{"formula": "YTaN2O", "sg": "Pmc21", "case": "(010) surface, 6.1 Å film", "xc": "r2SCAN meta-GGA", "ionization potential [eV]": 5.35}
{"formula": "Ru3IrCu2Al6", "sg": "P4mm", "case": "neutral Al vacancy (site 5 of 6), 48-atom cell", "xc": "r2SCAN meta-GGA", "electronic density of states near the Fermi level (within about 0.4 eV) [states/eV per atom]": 0.435}
{"formula": "HfTiGe2O8", "sg": "Pm", "case": "S substituting for O (site 7 of 8), 1 in 32", "xc": "SevenNet-0 (machine-learned potential)", "remark": "doubtful: the cells may differ in a second way, such as a distortion that only some of them made, so their differences needn't come from the stated change", "substitution energy [eV]": 3.18}
{"formula": "(100) In₄SbTe₃ surface", "sg": "I4/mmm", "case": "film thickness 15.3 Å", "xc": "r²SCAN+SOC", "workfunction [eV]": 4.33}